Calculated properties

clean c-TaN(100) with a distorted structure, C atom (bonded to 2 O and C, and to N of the surface) of intact adsorbed acetic acid, surface coverage 0.65 nm⁻² / RPBE ΔSCF on r2SCAN+rVV10 geometries (remark: not checked against measurements; the thin slab distorts; the surface is metastable, as it has a lower form; the slab is probably too thin, so it may be 0.4 eV off; at best metastable, as a reacted form is lower) / chemical shift of the carbon 1s binding energy relative to C with 2 O and one C as neighbours in AcOH vapour after adding the work function of the surface without adsorbate: -3.04 eV
Ru(0001) (clean surface), C atom (in C2H5Zn; bonded to 2 H, C and Zn) of the adsorbed product of the step ZnEt2 → ZnEt* + Et*, surface coverage 0.99 nm⁻² / r2SCAN ΔSCF on r2SCAN+rVV10 geometries (remark: not checked against measurements; the product may have lower forms; a charge-transfer final state, so the main line may lie higher) / core-level C 1s binding-energy shift (relative to C bonded to 2 H, C and Zn in gaseous ZnEt2, after adding the adsorbate-free surface's work function): -1.47 eV / final-state (screening) part of the C 1s shift (relative to C bonded to 2 H, C and Zn in gaseous ZnEt2, after adding the adsorbate-free surface's work function): -2.14 eV
2×1-reconstructed Si(100) slab with both atoms of every dimer singly Cl-terminated, C atom (in C7H6O; bonded to H, O and C, and to Si of the surface) of reacted benzaldehyde (inserted into a surface Si-Si bond), surface coverage 0.85 nm⁻² / PBEsol ΔSCF on r2SCAN+rVV10 geometries (remark: not checked against measurements; other products may be lower) / core-level C 1s binding-energy shift (relative to C bonded to H, O and C in gaseous benzaldehyde): -2.01 eV
Mo(110) (clean surface), C atom (in C10H24MoN3; bonded to 3 H and N; one of 2 alike) of reacted Mo(NtBu)2(NMe2)2 (split into C10H24MoN3 (on Mo) and C2H6N (on Mo)), surface coverage 0.65 nm⁻² / r2SCAN ΔSCF on r2SCAN+rVV10 geometries (remark: not checked against measurements; other products may be lower) / core-level C 1s binding-energy shift (relative to C bonded to 3 H and N in gaseous Mo(NtBu)2(NMe2)2, after adding the adsorbate-free surface's work function): -0.64 eV / initial-state part of the C 1s shift (relative to C bonded to 3 H and N in gaseous Mo(NtBu)2(NMe2)2, after adding the adsorbate-free surface's work function): 1.44 eV / final-state (screening) part of the C 1s shift (relative to C bonded to 3 H and N in gaseous Mo(NtBu)2(NMe2)2, after adding the adsorbate-free surface's work function): -2.08 eV